DFT-PBEsol predicts that intermetallic NiAg (space group R-3m) (remark: doubtful) has a DOS within ~0.2 eV of E_F of 1.020 states/eV per atom.

DFT-PBE predicts that the (010) surface of Fe3Co2Ni (space group Cmmm) (11.7 Å film) has a DOS within ~0.2 eV of E_F of 0.983 states/eV per atom, an electron spin polarization in an energy window around E_F of -69.00 % and a largest local magnetic moment (spin contribution) of 2.930 μB.

DFT-PBE predicts that ordered FeGe0.5Si0.5(001) surface (space group P2_1) (4.6 Å thin film) has a DOS within ~0.2 eV of E_F of 0.669 states/eV per atom, an electron spin polarization in an energy window around E_F of -28.71 % and a largest local magnetic moment (spin contribution) of 2.046 μB.

DFT-PBE gives CsCl-type RuTi(110) surface (12.9 Å thin film) a DOS within ~0.2 eV of E_F of 0.611 states/eV per atom.